Computed values

Formula, Space group, Functional, ΔHf [eV/atom], observed
orthorhombic Mo2PtB2, "Immm, no. 71", DFT-PBE, -0.36, -
tetragonal MgMnRhSn, "I-4m2, no. 119", DFT-r2SCAN, -0.36, -
TaNi2Si2, I4/mmm, DFT-r2SCAN, -0.52, -
Co4Be3P, Im-3m, DFT-r2SCAN, -0.38, -
cubic LuScAu2, "Fm-3m, no. 225", DFT-PBE, -0.83, -
orthorhombic Mg2RhB2, "Cmmm, no. 65", DFT-r2SCAN, -0.24, -
monoclinic Li4TaO4F, "C2/m, no. 12", DFT-r2SCAN, -2.75, -
monoclinic CuCoF6, "P21/c, no. 14", DFT-r2SCAN, -1.91, -
Lu4B2O9, Cm, PBE0, -3.33, -
rhombohedral BaPbI4, "R-3m, no. 166", vdW-DF-cx, -1.16, -
cubic Sc3HgN, "Pm-3m, no. 221", DFT-r2SCAN, -1.24, -
La2CoAl6, Fm-3m, DFT-PBE, -0.45, -
monoclinic LiGe2N3, "Cc, no. 9", DFT-r2SCAN, -0.43, -
inverse spinel NiFe2O4, Imma, PBE+U, -1.56, NiFe2O4 (Fd-3m): formation enthalpy = -1084 kJ/mol (298 K)
monoclinic AgBaErS3, "C2/m, no. 12", DFT-PBE, -1.64, -
CaLu2HfO6, R3, DFT-HSE06, -3.52, -
trigonal KNiInF6, "P312, no. 149", r2SCAN+U, -2.72, -
orthorhombic Ba2FeO3, "Immm, no. 71", r2SCAN+U, -2.46, -
Ba2FeNbO6, Cmmm, r2SCAN+U, -2.92, -
monoclinic CsTlSe2, "C2/c, no. 15", DFT-PBE, -0.66, -
cubic LiTaIrGa, "F-43m, no. 216", DFT-r2SCAN, -0.66, -
tetragonal LaNbSi, "P4/nmm, no. 129", DFT-r2SCAN, -0.61, -
hexagonal Lu3Co11B4, "P6/mmm, no. 191", DFT-r2SCAN, -0.31, -
monoclinic LiAlVO3, "C2/m, no. 12", DFT-r2SCAN, -2.68, -